Simulation summary

## orthorhombic SnSe [Pnma], +0.8% strain applied along the [100] axis
LDA results
remark: without LO-TO splitting
highest phonon wavenumber at q = 0 (without LO–TO splitting): 182 cm⁻¹

## In2O3 [R-3], shear strain of +1.5% between the [11-20] and [1-100] directions
PBEsol results
remark: doubtful
mean electronic dielectric constant ε_∞: 4.839
directionally averaged long-wavelength refractive index: 2.200
experimental value: unstrained In2O3 (Ia-3): electronic permittivity = 3.95; unstrained In2O3 (cubic, Tl2O3 type, Ia-3): refractive index = 2.08 (at 589.3 nm)

## BaSrCa2Au4Ag4 [C2/m]
r2SCAN results
Ba–neighbour distance averaged over the 14 closest atoms: 3.586 Å
Sr–neighbour distance averaged over the 14 closest atoms: 3.558 Å

## Mo8Pd [I4/mmm], using the Nb8Pd cell parameters
PBEsol results
lowest zone-centre optic mode frequency (negative when imaginary): 59.90 cm⁻¹